DFT results

r2SCAN run on Mg on the Si site at the (011) twin boundary in MnP-type NiSi, solute swapped for a Si atom 0.9 Å from the plane of the boundary, one per 0.66 nm² of boundary area (remark: not checked against measurements) finished: segregation energy from a substitutional site in bulk NiSi (negative if bound) = 0.09 eV